[r²SCAN] orthorhombic CaB2C2 in Pnnm: volume = 11 Å³ per atom
[PET-OMat-S (machine-learned potential)] orthorhombic ordered TiPtGe0.75Si0.25 in Pmm2: volume = 18 Å³ per atom
[GGA-PBEsol] trigonal MgCdZnO3 (magnesium cadmium zinc oxide) in P-3m1, -2% uniaxial strain along [0001]: volume = 11 Å³ per atom
[MACE-MPA-0 (machine-learned potential)] TiRhCu in C2/c: volume = 14 Å³ per atom
[SevenNet-l3i5 (machine-learned potential)] tetragonal ordered Mg1.5Zn0.5ScAu in P-4m2: volume = 19 Å³ per atom
[MACE-MPA-0 (machine-learned potential)] InAlBi2 in Pmmn: volume = 29 Å³ per atom
[GGA-PBEsol] MgCuPtAl in F-43m: volume = 14 Å³ per atom
[r2SCAN+D3(BJ)] monoclinic Bi2Si2O7 in C2/m, at 12 GPa: volume = 12 Å³ per atom